Simulation summary

amorphous In-Ga-Zn oxide (In:Ga:Zn = 1:2:1), In atom (bonded to 6 O; 3.46 Å from the defect) at an O vacancy (charge 0; the missing O was bonded to 1 Ga and 3 Zn; nearest metals Zn at 1.5 Å, Zn at 1.6 Å, Zn at 1.6 Å, Ga at 2.7 Å and In at 3.5 Å) / HSE06 on r2SCAN geometries (remark: such values missed their lab check, which had only other elements; a learned potential made the glass; the sign means little, as η is near 1) / indium-115 quadrupolar coupling C_Q -103 MHz
hydrogen-terminated silicon (111) with one hydrogen atom on every surface atom, band of the Si-H stretch of SiH bonded to three Si (the higher in wavenumber of 2 such; 3 modes per cell) at the reacting site after the step Si-H* + SiMe3(NMe2) → Si-SiMe3* + HNMe2, simulation cell of 1.2 nm² / PBEsol (remark: not checked against measurements; the product may have lower forms; rough, from few k-points) / absolute IR intensity A per cell (E ∥ surface, both directions summed) 2.9 km/mol